| crystal | system | functional | remark | result |
|---|---|---|---|---|
| gaseous CoF | name: cobalt monofluoride | ωB97M-V//ωB97X-D3(BJ) | a ground state's spin is unsure; spin-contaminated | Co 4s share of the orbital emptied by vertical ionization 57 %; Co 3d share of the orbital emptied by vertical ionization 40 %; root-mean-square radius of the orbital emptied by vertical ionization 1.4 Å |
| gaseous CoMe | name: methylcobalt | ωB97M-V//ωB97X-D3(BJ) | - | Co 4s share of the orbital emptied by vertical ionization 47 %; Co 3d share of the orbital emptied by vertical ionization 47 %; C 2p share of the orbital emptied by vertical ionization 5 %; root-mean-square radius of the orbital emptied by vertical ionization 1.4 Å |